Calculated properties

formula; system; method; remark; result
amorphous InGaZnO_x (In/Ga/Zn molar ratio 10/1/1); 6 Ga atoms, defect-free, melt-quenched sample 1; HSE06 on r2SCAN geometries; "such values missed their lab check; a learned potential made the glass"; "mean size of the quadrupole coupling C_Q of ⁷¹Ga (over all) 17.7 MHz; mean size of the quadrupole coupling C_Q of ⁷¹Ga (over the 5 bonded to 4 O) 16.7 MHz"
amorphous InGaZnO_x (In/Ga/Zn molar ratio 1/1/2); 18 Ga atoms, defect-free, melt-quenched sample 4; LAK on r2SCAN geometries; "such values missed their lab check; a learned potential made the glass"; "mean size of the quadrupole coupling C_Q of ⁷¹Ga (over all) 15.2 MHz; mean size of the quadrupole coupling C_Q of ⁷¹Ga (over the 15 bonded to 4 O) 15.1 MHz; mean size of the quadrupole coupling C_Q of ⁷¹Ga (over the 3 bonded to 5 O) 15.8 MHz"
amorphous InGaZnO_x (In/Ga/Zn molar ratio 1/2/1); 36 Ga atoms, defect-free, melt-quenched sample 2; r2SCAN with semicore states; "such values missed their lab check; a learned potential made the glass"; "mean size of the quadrupole coupling C_Q of ⁷¹Ga (over all) 16.8 MHz; mean size of the quadrupole coupling C_Q of ⁷¹Ga (over the 24 bonded to 4 O) 16.5 MHz; mean size of the quadrupole coupling C_Q of ⁷¹Ga (over the 12 bonded to 5 O) 17.4 MHz"
amorphous gallium-zinc oxide (1:1 Ga:Zn); 36 Ga atoms, defect-free, melt-quenched sample 1; HSE06 on r2SCAN geometries; "such values missed their lab check; a learned potential made the glass"; "mean size of the quadrupole coupling C_Q of ⁷¹Ga (over all) 16.5 MHz; mean size of the quadrupole coupling C_Q of ⁷¹Ga (over the 30 bonded to 4 O) 16.6 MHz; mean size of the quadrupole coupling C_Q of ⁷¹Ga (over the 6 bonded to 5 O) 15.7 MHz"
amorphous InGaZnO4 (cooled at 3 K/ps); 24 Ga atoms, defect-free, quenched sample 3; r2SCAN; "such values missed their lab check; a learned potential made the glass"; "mean size of the quadrupole coupling C_Q of ⁷¹Ga (over all) 14.9 MHz; mean size of the quadrupole coupling C_Q of ⁷¹Ga (over the 15 bonded to 4 O) 15.2 MHz; mean size of the quadrupole coupling C_Q of ⁷¹Ga (over the 9 bonded to 5 O) 14.2 MHz"
amorphous InGaZnO_x (In/Ga/Zn molar ratio 2/1/2); 14 Ga atoms, defect-free, melt-quenched sample 3; HSE06 on r2SCAN geometries; "such values missed their lab check; a learned potential made the glass"; "mean size of the quadrupole coupling C_Q of ⁷¹Ga (over all) 16.5 MHz; mean size of the quadrupole coupling C_Q of ⁷¹Ga (over the 10 bonded to 4 O) 18.4 MHz; mean size of the quadrupole coupling C_Q of ⁷¹Ga (over the 4 bonded to 5 O) 12.0 MHz"
amorphous InGaZnO_x (In/Ga/Zn molar ratio 1/1/4); 12 Ga atoms, defect-free, melt-quenched sample 3; r2SCAN with semicore states; "such values missed their lab check; a learned potential made the glass"; "mean size of the quadrupole coupling C_Q of ⁷¹Ga (over all) 15.2 MHz; mean size of the quadrupole coupling C_Q of ⁷¹Ga (over the 10 bonded to 4 O) 14.1 MHz"
amorphous indium-gallium oxide (3:1 In:Ga); defect-free; r2SCAN with semicore states; "such values missed their lab check; a learned potential made the glass"; "mean size of the quadrupole coupling C_Q of ⁷¹Ga (highest of 4 quenched samples) 19.1 MHz; scatter (1σ) of the mean size of the quadrupole coupling C_Q of ⁷¹Ga (over 4 quenched samples) 1.3 MHz"
amorphous In-Ga-Zn oxide (In:Ga:Zn = 1:3:2); 36 Ga atoms, defect-free, quenched sample 4; r2SCAN; "such values missed their lab check; a learned potential made the glass"; "mean size of the quadrupole coupling C_Q of ⁷¹Ga (over all) 16.2 MHz; mean size of the quadrupole coupling C_Q of ⁷¹Ga (over the 30 bonded to 4 O) 15.6 MHz; mean size of the quadrupole coupling C_Q of ⁷¹Ga (over the 6 bonded to 5 O) 19.4 MHz"
amorphous indium-gallium oxide (1:2 In:Ga); 48 Ga atoms, defect-free, melt-quenched sample 1; HSE06 on r2SCAN geometries; "such values missed their lab check; a learned potential made the glass"; "mean size of the quadrupole coupling C_Q of ⁷¹Ga (over all) 17.9 MHz; mean size of the quadrupole coupling C_Q of ⁷¹Ga (over the 18 bonded to 4 O) 16.6 MHz; mean size of the quadrupole coupling C_Q of ⁷¹Ga (over the 27 bonded to 5 O) 18.0 MHz; mean size of the quadrupole coupling C_Q of ⁷¹Ga (over the 3 bonded to 6 O) 24.0 MHz"
amorphous In-Ga-Zn oxide (In:Ga:Zn = 3:1:1); 14 Ga atoms, defect-free, quenched sample 4; r2SCAN with semicore states; "such values missed their lab check; a learned potential made the glass"; "mean size of the quadrupole coupling C_Q of ⁷¹Ga (over all) 21.7 MHz; mean size of the quadrupole coupling C_Q of ⁷¹Ga (over the 12 bonded to 4 O) 23.1 MHz"
amorphous Ga2O3; defect-free; HSE06 on r2SCAN geometries; "such values missed their lab check; a learned potential made the glass"; "mean size of the quadrupole coupling C_Q of ⁷¹Ga (highest of 4 quenched samples) 17.8 MHz; scatter (1σ) of the mean size of the quadrupole coupling C_Q of ⁷¹Ga (over 4 quenched samples) 0.6 MHz"